DFT results

Within HSE12, the (010) surface plane of Mg2NiGa3 (Cmcm, no. 63) (film thickness 4.2 Å) is found to have a theoretical bandgap of 0.0 eV.
The (110) surface plane of Mn3Ni2 (P4/mmm, no. 123) (film thickness 7.8 Å) was studied in AM05 (remark: doubtful), where its spin polarisation of the electronic states near the Fermi level equals -30.33 %.
A (010) film of BeZnS2 (about 7 Å thick ({110} on the underlying cubic axes), with Te for the outermost S) was studied in HSE06, where its conduction band minimum below the vacuum level equals 2.9 eV.
Within PBEsol, the (110) surface plane of ordered InP0.5As0.5 (Pca2_1, no. 29) (film thickness 10.3 Å) is found to have a conduction band minimum below the vacuum level of 4.5 eV.
Within SCAN, a neutral selenium monovacancy (site 2 of 6) in ordered Ga0.5Al0.5Te0.25Se0.75 (P3m1, no. 156) (48-atom supercell) is found to have a theoretical widest DOS gap near the Fermi level E_F of 0.341 eV and a theoretical energy gap between occupied and unoccupied states of 0.341 eV.
Substitutional palladium on the ruthenium site (site 3 of 4) in Ti2NbRu3 (P4/mmm, no. 123) (dopant: Pd, 16.7%) was studied in r2SCAN+rVV10, where its D(E) averaged from about 0.4 eV below to about 0.4 eV above E_F equals 0.829 states/eV per atom.
Mg3PtAu2 (P4/mmm) was studied in r2SCAN, where its atomic volume equals 17 Å³/atom.
Within GLLB-SC, ordered Mg0.75Zn0.25S0.75Te0.25 (Pmm2, no. 25) is found to have a theoretical bandgap of 2.8 eV.